H_i defect in amorphous In-Ga-Zn oxide, cation ratio In:Ga:Zn = 3:1:2, 168-atom cell, configuration 7, Fermi energy at the conduction band edge, ½H2 reference by HISS (remark: a learned potential made the glass; not checked against measurements; includes a lasting rearrangement of the glass) -> formation energy at the most stable site (charge -1, as a hydroxyl beside two trapped electrons) -0.32 eV
interstitial H in amorphous In-Ga-Zn oxide (In:Ga:Zn = 1:1:4), 156-atom sample no. 4, Fermi level at the conduction band minimum, against ½H2 by HISS (remark: a learned potential made the glass; not checked against measurements; includes a lasting rearrangement of the glass) -> formation energy at the most stable site (charge -1, as a hydroxyl beside two trapped electrons) -1.42 eV
H interstitial in low-density amorphous InGaZnO4 (5.24 g/cm³), 168-atom cell, configuration 6, Fermi energy at the conduction band edge, ½H2 reference by HSE06 (relaxed in HSE06) (remark: a learned potential made the glass; not checked against measurements) -> formation energy at the most stable site (charge -1, counting only the hydride at -1) 0.18 eV
H interstitial in amorphous In2O3, 180-atom cell, configuration 5, Fermi energy at the conduction band edge, ½H2 reference by DFT-r2SCAN (remark: a learned potential made the glass; not checked against measurements) -> formation energy at the most stable site (charge +1) -1.73 eV, formation energy at the most stable site (charge -1, counting only the hydride at -1) 1.32 eV
interstitial H in amorphous In-Zn oxide (In:Zn = 5:1), 174-atom sample no. 7, Fermi level at the conduction band minimum, against ½H2 by DFT-r2SCAN (remark: a learned potential made the glass; not checked against measurements) -> formation energy at the most stable site (charge +1) -1.65 eV, formation energy at the most stable site (charge -1, counting only the hydride at -1) 1.09 eV
missing oxygen atom in amorphous In-Ga-Zn oxide with In, Ga and Zn in the atomic ratio 1:4:1, 174-atom cell, configuration 5, Fermi energy at the conduction band edge, ½O2 reference by HSE06 (relaxed in HSE06) (remark: a learned potential made the glass; not checked against measurements) -> formation energy at the most stable site (charge +2) 2.66 eV, formation energy at the most stable site (charge 0) 2.02 eV
H interstitial in amorphous Ga2O3, 180-atom cell, configuration 8, Fermi energy at the conduction band edge, ½H2 reference by HISS (remark: a learned potential made the glass; not checked against measurements) -> formation energy at the most stable site (charge +1) 0.40 eV, formation energy at the most stable site (charge -1, counting only the hydride at -1) -0.09 eV
missing oxygen atom in amorphous In-Ga-Zn oxide with In, Ga and Zn in the atomic ratio 2:1:1, 171-atom cell, configuration 3, Fermi energy at the conduction band edge, ½O2 reference by DD-PBE0 (remark: a learned potential made the glass; not checked against measurements) -> formation energy at the most stable site (charge +2) 2.49 eV, formation energy at the most stable site (charge 0) 2.42 eV